Within LAK on r2SCAN geometries, an O atom (bonded to 2 Ga and 1 Zn; 2.99 Å from the defect) at interstitial H (charge -1; as a hydroxyl; nearest metals Ga at 2.2 Å, Zn at 2.3 Å, Ga at 2.7 Å, Ga at 2.7 Å and In at 3.0 Å) in InGaZnO4 in the amorphous phase (remark: such values missed their lab check; a learned potential made the glass; metals trap two of the electrons, and in HSE06 such forms are almost never as stable as charge +1) is found to have a ¹⁷O NMR quadrupolar coupling parameter C_Q of 3.12 MHz.